Computed values

| compound | space group | case | theory | remark | result |
|---|---|---|---|---|---|
| HgS | P6_3/mmc | - | HSEsol | - | electronic density of states near the Fermi level (within about 0.2 eV) 0.142 states/eV per atom |
| Sc2TiO | P6_3/mmc | (0001) biaxial strain, ε = +2% | BEEF-vdW | - | electronic density of states near the Fermi level (within about 0.2 eV) 0.919 states/eV per atom; strain-induced change in total energy 9.307 meV per atom; mean in-plane stress (negative in compression) 4.629 GPa |
| W3Ta2NbAl2 | Pm | - | DFT-r2SCAN | - | electronic density of states near the Fermi level (within about 0.2 eV) 0.871 states/eV per atom |
| Ta2Au | Fmmm | - | rSCAN | - | electronic density of states near the Fermi level (within about 0.2 eV) 0.608 states/eV per atom; ⟨v_F⟩ 5.406 10⁵ m/s |
| Hf3Ti3CoSeS | P-6 | +1.6% biaxial strain in the (0001) plane, other dimensions held | r2SCAN+SOC | - | electronic density of states near the Fermi level (within about 0.2 eV) 0.572 states/eV per atom; strain-induced change in total energy 8.778 meV per atom; mean in-plane stress (negative in compression) 4.954 GPa |
| cubic LaCuO3 | - | - | WC | - | electronic density of states near the Fermi level (within about 0.2 eV) 0.225 states/eV per atom |
| Pt2TaTe6 | C2/m | - | vdW-DF3-opt1 | - | electronic density of states near the Fermi level (within about 0.2 eV) 0.630 states/eV per atom |
| IrSnTe4 | P2/m | - | BEEF-vdW | - | electronic density of states near the Fermi level (within about 0.2 eV) 0.429 states/eV per atom |
| VCd3 | Pm-3m | - | DFT (LDA) | not the ground state; doubtful: the cells may be in different spin or electronic states, so their differences needn't come from the stated change | electronic density of states near the Fermi level (within about 0.2 eV) 1.188 states/eV per atom; ⟨v_F⟩ 2.195 10⁵ m/s; DOS spin polarization near E_F 8.14 %; maximum local spin moment 1.423 μB |
| VGaO2 | R-3m | - | DFT-PBEsol | - | electronic density of states near the Fermi level (within about 0.2 eV) 0.626 states/eV per atom; ⟨v_F⟩ 3.109 10⁵ m/s |
| Ta2Se3 | P2_1/m | (100) biaxial strain, ε = -0.75% | MS-PBEl | - | electronic density of states near the Fermi level (within about 0.2 eV) 0.398 states/eV per atom |
| 1T-ZrTe2 | P-3m1 | - | r2SCAN+D3(BJ) | - | electronic density of states near the Fermi level (within about 0.2 eV) 0.222 states/eV per atom; ⟨v_F⟩ 3.937 10⁵ m/s; G_H 20.48 GPa; Hill Young's modulus E_H 49.03 GPa; single-crystal elastic constant C11 75.59 GPa; single-crystal elastic constant C12 15.11 GPa |
| PuAl2 | Fd-3m | - | PBEsol+SOC | not the ground state | electronic density of states near the Fermi level (within about 0.2 eV) 1.910 states/eV per atom; maximum local spin moment 4.756 μB; highest atom-resolved orbital moment m_L in absolute value 2.179 μB |
| Ti3AuIn2 | P4/mmm | +3% biaxial strain in the (001) plane | DFT-r2SCAN | - | electronic density of states near the Fermi level (within about 0.2 eV) 0.882 states/eV per atom; strain-induced change in total energy 15.22 meV per atom; mean in-plane stress (negative in compression) 4.277 GPa |
| Zr5Zn2C3 | R-3m | - | optB86b-vdW | - | electronic density of states near the Fermi level (within about 0.2 eV) 0.625 states/eV per atom |
| CoPd2PtTe6 | R-3 | at 1.5 GPa | DFT-r2SCAN | - | electronic density of states near the Fermi level (within about 0.2 eV) 0.457 states/eV per atom |
| Ge5Si4C | Imm2 | (001) biaxial strain, ε = +0.5% | GFN1-xTB (tight binding) | - | electronic density of states near the Fermi level (within about 0.2 eV) 0.051 states/eV per atom; strain-induced change in total energy 0.410 meV per atom; mean in-plane stress (negative in compression) 0.715 GPa |
| SrCd5Bi4 | P-3m1 | - | mTASK | - | electronic density of states near the Fermi level (within about 0.2 eV) 0.193 states/eV per atom |
| Hf5Zn4Al | P4/mmm | - | MS-B86bl | doubtful | electronic density of states near the Fermi level (within about 0.2 eV) 0.401 states/eV per atom |
| In4NAs3 | P3m1 | - | r2SCAN+rVV10 | - | electronic density of states near the Fermi level (within about 0.2 eV) 0.076 states/eV per atom |
| HfZrCo2Au2Zn2 | P-4m2 | - | WC | - | electronic density of states near the Fermi level (within about 0.2 eV) 0.687 states/eV per atom; DOS spin polarization near E_F -11.09 %; maximum local spin moment 0.919 μB |
| AgZnBi | Cmcm | - | r2SCAN+rVV10 | - | electronic density of states near the Fermi level (within about 0.2 eV) 0.292 states/eV per atom |
| Mn5Ni | P-62m | - | DFT-HSE06 | - | electronic density of states near the Fermi level (within about 0.2 eV) 0.643 states/eV per atom |
| In4Bi | P-3m1 | - | DFT-r2SCAN | doubtful | electronic density of states near the Fermi level (within about 0.2 eV) 0.417 states/eV per atom |
| bcc Mo | - | - | r2SCAN+rVV10 | - | electronic density of states near the Fermi level (within about 0.2 eV) 0.566 states/eV per atom; ⟨v_F⟩ 8.420 10⁵ m/s |
| Hg3Cu7 | C2/m | - | vdW-DF | - | electronic density of states near the Fermi level (within about 0.2 eV) 0.269 states/eV per atom |
| Sb2O2Se | Immm | at 1 gigapascals | rMS-RPBEl | - | electronic density of states near the Fermi level (within about 0.2 eV) 0.077 states/eV per atom |
| LiAu2Al | Fm-3m | with the lattice vectors of ZrAu2Al | DFT-HSE06 | - | electronic density of states near the Fermi level (within about 0.2 eV) 0.242 states/eV per atom; ⟨v_F⟩ 14.08 10⁵ m/s |
| Sc3FeSn | Pm-3m | - | LAK | - | electronic density of states near the Fermi level (within about 0.2 eV) 0.676 states/eV per atom |
| Rh4NiCu | P3m1 | - | WC | - | electronic density of states near the Fermi level (within about 0.2 eV) 1.495 states/eV per atom; DOS spin polarization near E_F -8.05 %; maximum local spin moment 0.763 μB |
| Cu3HgZn | C2/c | - | BEEF-vdW | - | electronic density of states near the Fermi level (within about 0.2 eV) 0.263 states/eV per atom |
| MnFeCo2Pd4 | Pmm2 | - | DFT-r2SCAN | - | electronic density of states near the Fermi level (within about 0.2 eV) 0.593 states/eV per atom; DOS spin polarization near E_F -54.59 %; maximum local spin moment 4.001 μB |